Compound  Case  Functional  Remark  net atomic charge of O from Bader analysis [e]
O on N's site in a stack of amorphous HfO2 between TiN(001) electrodes  in the electrode's outer plane at interface 1, at a site bonded to 5 Ti, 8.6×10¹³ per cm²  LAK  one site in one model  -1.42
interstitial oxygen in an m-ZrO₂(010) stack contacted on both sides by TiN(001) electrodes  N = 9.2×10¹³ cm⁻², inside the electrode at 4.1 Å from interface 1  DFT (PBEsol)  one site in one model; the defect moves or rebonds away from this site; only metastable here  -1.38